Zn3CuMg (space group P3m1) by DFT-r2SCAN → V/N 15 Å³ per atom
MgSi3 (space group P21/m), no spin by DFT-r2SCAN → crystal density 2.28 g cm⁻³, crystal binding energy relative to isolated atoms 3.92 eV atom⁻¹, N(E_F) 0.105 per eV per atom